We ran r2SCAN on AlTaN2 (P6_3/mmc, hexagonal) and found that its enthalpy of formation is -1.39 eV/atom. We ran r²SCAN+rVV10 on K2VSbSe2S3 (Ama2, orthorhombic) and found that its enthalpy of formation is -0.97 eV/atom. When Pt5Si4 (P2_1/m, monoclinic) is calculated with LDA, the enthalpy of formation is -0.72 eV/atom. When GaSbTe (Pnma, orthorhombic) is calculated with r2SCAN, the enthalpy of formation is -0.28 eV/atom. We ran r2SCAN on Co4ZnB4 (Immm, orthorhombic) and found that its enthalpy of formation is -0.19 eV/atom. We ran r2SCAN on CsPt3In4 (P4/mmm, tetragonal) and found that its enthalpy of formation is -0.42 eV/atom. When K2PbSnCl6 (P21/c) is calculated with r²SCAN+rVV10, the enthalpy of formation is -1.71 eV/atom. We ran r2SCAN on Sc2Zr7N10 (R-3m, rhombohedral) and found that its enthalpy of formation is -1.87 eV/atom. We ran r2SCAN on PtAu (P-6m2, hexagonal) and found that its enthalpy of formation is 0.04 eV/atom. We ran HSE06 on Cu2RhGeSe4 (I-42m, tetragonal) and found that its enthalpy of formation is -0.28 eV/atom. We ran r2SCAN on Li2Mg2SiTeS4 (Imm2, orthorhombic) and found that its enthalpy of formation is -1.24 eV/atom. When Zr4Ti3Ge2C6 (P6_3/mmc, hexagonal) is calculated with r2SCAN, the enthalpy of formation is -0.82 eV/atom. We ran r2SCAN on PbMg2O4 (Fd-3m, cubic) and found that its enthalpy of formation is -2.13 eV/atom. When Y4Bi4AuRhSn6O28 (P2, monoclinic) is calculated with r²SCANh, the enthalpy of formation is -2.02 eV/atom. We ran r²SCAN+rVV10 on HfTa2O3(PO4)2F2 (Pc, monoclinic) and found that its enthalpy of formation is -3.08 eV/atom. When LiNi2Ge2 (P-3m1, trigonal) is calculated with r2SCAN, the enthalpy of formation is -0.30 eV/atom. We ran r²SCAN+rVV10 on Mg2VS3 (P-3m1, trigonal) and found that its enthalpy of formation is -1.53 eV/atom. When YZrRe3Os (P6_3mc, hexagonal) is calculated with r2SCAN, the enthalpy of formation is -0.34 eV/atom. We ran r²SCAN+U+rVV10 on GdTi16Ge15O48 (P1, triclinic) and found that its enthalpy of formation is -2.50 eV/atom. We ran rev-vdW-DF2 on Ca4InO (Cmcm) and found that its enthalpy of formation is -1.22 eV/atom. When Be2Zn3Al5As5Te5 (P222_1, orthorhombic) is calculated with r2SCAN, the enthalpy of formation is -0.55 eV/atom. When GaAl6Sb7 (P6_3, hexagonal) is calculated with r²SCAN+rVV10, the enthalpy of formation is -0.22 eV/atom. We ran r2SCAN on Cs2HfW3O12 (P4_332, cubic) and found that its enthalpy of formation is -2.65 eV/atom. We ran r2SCAN on La5Ta2O12 (C2/m, monoclinic) and found that its enthalpy of formation is -3.56 eV/atom.